compound	symmetry	system	method	remark	defect formation energy [eV]
Ca2Pt2Ge	Fdd2	neutral Ge vacancy, 30-atom cell, from the pure elements	GGA-PBEsol	-	2.3
In4Cu3Ni5	P2/m	neutral Cu vacancy (V_{Cu}) (next to 2 Cu, 4 In and 6 Ni), pure-element reservoirs, 24-atom supercell	r²SCAN	-	1.0
ZnGa2S2Te2	P1	neutral Ga-on-Zn antisite, 35-atom cell, from the pure elements	GGA-PBEsol	-	1.1
Sc2In3	P4/m	neutral In vacancy (next to 4 In and 8 Sc), 30-atom cell, Sc-rich	r²SCAN+SOC	doubtful: it includes the strain energy of another functional's geometry	1.3
Pb4S3Se	P2/m	neutral Se vacancy (V_{Se}), pure-element reservoirs, 32-atom supercell	r²SCAN	doubtful: it includes the strain energy of another functional's geometry	2.3
NaBiTi2O6	P4mm	neutral Ti vacancy, 40-atom cell, from the pure elements	PET-OMat-S (machine-learned potential)	-	11.6
TiCoAl2	P4/mmm	neutral Co vacancy, 32-atom cell, from the pure elements	GGA-PBEsol	-	1.1
Y2O2BrI	P4mm	neutral I-on-Br antisite, 48-atom cell, from the pure elements	HSE06+D3(BJ)	doubtful: it includes the strain energy of another functional's geometry	0.4
Sn5Au2Sr5	C2/m	neutral Sr vacancy (V_{Sr}) (next to 1 Au, 8 Sn and 5 Sr), pure-element reservoirs, 36-atom supercell	rev-vdW-DF2	-	2.0
Co4Hf3Ge2Si2	Immm	neutral Ge on the Co site (Ge_{Co}), pure-element reservoirs, 33-atom supercell	SOGGA	doubtful: it includes the strain energy of another functional's geometry	1.0
AlNiHf	P-62m	neutral Ni vacancy (V_{Ni}) (9-fold site), pure-element reservoirs, 27-atom supercell	GGA-PBEsol	-	2.6
Zr2Te	C2/m	neutral Te vacancy (V_{Te}) (site 2 of 2), 36-atom cell, Zr-rich growth conditions	MACE-MPA-0 (machine-learned potential)	-	1.5